With DFT (r2SCAN), we obtain for the (01-12) surface of pyrophanite (MnTiO3) in R-3 a surface energy per unit area of 1.17 J/m^2.
With hybrid DFT (HSE06), we obtain for AgIn3As2Te2 in P-4m2 a calculated Eg (direct) of 0.41 eV and a calculated energy gap including spin-orbit interaction of 0.24 eV.
Experimentally, ZnGa2Se4 (I-4) has a band gap of 2.2 eV (defect chalcopyrite, 298 K, approximate). With hybrid DFT (HSE06), we obtain for defect chalcopyrite ZnGa2Se4 in I-4 a calculated band gap Eg of 2.57 eV.
Calculations on GaTi3N2 in No. 194 with linear response in r2SCAN yield an e-ph coupling parameter λ from the r²SCAN meta-GGA of 0.59.
With r2SCAN+rVV10, we obtain for BiF5 in No. 87 a calculated Eg (direct) of 2.99 eV.
Calculations on Pb2LuTaO6 in No. 225 with hybrid DFT (HSE06) yield a calculated band gap Eg of 3.48 eV.
Calculations on Li2Fe3SbO8 in No. 186 with r2SCAN+U yield a net spin moment of 0.00 Bohr magnetons per atom.
With DFT (r2SCAN), we obtain for ScHf6N in No. 15 a shear modulus G of 72 GPa and a tensile modulus of 179 GPa.
Calculations on Bi7InV24O72 in C2 with DFT (r2SCAN) yield a volume per atom of 15.2 Å^3/atom.
Calculations on the (100) facet of In2TeSe2 in No. 109 with DFT (r2SCAN) yield a surface energy per unit area of 0.38 J/m^2.
Calculations on the (0001) facet of DyEr3 in No. 194 with DFT (r2SCAN) (remark: on (0001), next to Dy and Er) yield a H2 dissociated-state energy with the fragments next to each other (r2SCAN meta-GGA) of -2.17 eV.
Calculations on La3PtI3 in No. 214 with r2SCAN+rVV10 yield a formation energy from the elements of -1.50 eV per atom.